With r²SCAN+rVV10, we obtain for a surface Pt atom (bonded to 9 Pt, and to Ga of the adsorbate; level with the adsorbate-free surface's top heavy atom; one of 3 alike) beside reacted GaEt3 (split into C2H5Ga (on Pt) and 2 × C2H5 (on Pt)) on bare Pt(111) (coverage 0.94 per nm²) (remark: other products may be lower) a shortest bond length Pt-Pt of 2.74 Å, a longest bond length Pt-Pt of 2.86 Å and a bond length Pt-Ga (to the adsorbate) of 2.48 Å.